Simulation summary

According to HSE12s, orthorhombic Ta2NbAsB2 (Amm2, #38) (remark: doubtful: the cell is unstable against strain in DFT) has a bulk modulus of 201 GPa.
According to DFT-PBEsol, tetragonal Sr2MgCu (P4mm, #99) has a bulk modulus of 24 GPa.
According to DFT (r2SCAN), tetragonal Na2MnSnTe4 (P-4, #81) (remark: doubtful: it relaxed to a cell whose proportions differ from the given one's by over 8%) has a bulk modulus of 19 GPa.
At the optB88-vdW level, rhombohedral RbLi2PBr6 (R-3, #148) shows a bulk modulus of 18 GPa.
At the DFT (r2SCAN) level, tetragonal Mn2Pt3 (I4/mmm, #139) (remark: not the ground state) shows a bulk modulus of 192 GPa.
According to PET-OMat-S (machine-learned potential), trigonal Ga3AlN2P2 (P3m1, #156) has a bulk modulus of 105 GPa.
At the PET-OMat-S (machine-learned potential) level, La2Mn2O3Te2 (Immm) shows a bulk modulus of 66 GPa.
According to DFT-PBEsol, tetragonal Ba2Ca6Zn3Ag (I4mm, #107) has a bulk modulus of 24 GPa.
At the SevenNet-l3i5 (machine-learned potential) level, Ca4SeTe3 (Cmmm) shows a bulk modulus of 37 GPa.
At the PET-OMat-S (machine-learned potential) level, tetragonal Cs2N3Br (P4/mbm, #127) shows a bulk modulus of 14 GPa.
At the DFT-PBEsol level, orthorhombic LaSi3Ge2 (Imm2, #44) shows a bulk modulus of 85 GPa.
At the DFT (r2SCAN) level, hexagonal Ca2Hg2SiGe (P-6m2, #187) shows a bulk modulus of 53 GPa.
According to PET-MAD-S 1.6+D3(BJ) (machine-learned potential), monoclinic ScInTe3 (P2_1/m, #11) has a bulk modulus of 28 GPa.
At the DFT-PBEsol level, tetragonal SnGe2SiS8 (P-4, #81) shows a bulk modulus of 20 GPa.
According to PET-OMat-S (machine-learned potential), tetragonal LiCuInAlSe4 (I-4, #82) has a bulk modulus of 45 GPa.
At the DFT-PBEsol level, tetragonal CaSc2In3 (P4/mmm, #123) shows a bulk modulus of 58 GPa.
At the DFT-PBEsol level, Co4Nb3V (I4/mmm) shows a bulk modulus of 228 GPa.
At the DFT-PBEsol level, Mg3Ta2O8 (R-3m) shows a bulk modulus of 118 GPa.
According to DFT-PBEsol, rhombohedral Sr2PtCu (R3m, #160) has a bulk modulus of 28 GPa.
At the DFT-PBEsol level, orthorhombic Ge2Sn2Si3C (Amm2, #38) shows a bulk modulus of 77 GPa.
At the DFT-PBEsol level, tetragonal Ni2PtMn (P4/mmm, #123) shows a bulk modulus of 216 GPa.
At the PET-OMat-S (machine-learned potential) level, tetragonal Ti6Mo3WAl2 (I4mm, #107) shows a bulk modulus of 139 GPa.
At the DFT-PBEsol level, triclinic TlInBr2Cl (P1, #1) shows a bulk modulus of 17 GPa.
At the DFT-PBEsol level, CrPdFe3Ni (R3m) (remark: doubtful) shows a bulk modulus of 166 GPa.
At the hybrid DFT (HSE06) level, tetragonal Mg4AuTl (I422, #97) shows a bulk modulus of 47 GPa.
At the DFT-PBEsol level, CdZrCu4 (F-43m) shows a bulk modulus of 147 GPa.
At the rev-vdW-DF2 level, trigonal GaAlTeS (P3m1, #156) shows a bulk modulus of 28 GPa.
According to rev-vdW-DF2, trigonal GeGaSbSe (P3m1, #156) has a bulk modulus of 30 GPa.
At the DFT-PBEsol level, BaPtS6 (P-1) shows a bulk modulus of 22 GPa.
At the vdW-DF level, rhombohedral NaGeSb (R3m, #160) shows a bulk modulus of 25 GPa.
At the PET-OMAD-S (machine-learned potential) level, orthorhombic CsRbAuBi (Ama2, #40) shows a bulk modulus of 14 GPa.
According to PET-MAD-S 1.6 (machine-learned potential), rhombohedral KTlSr2Br6 (R3, #146) has a bulk modulus of 19 GPa.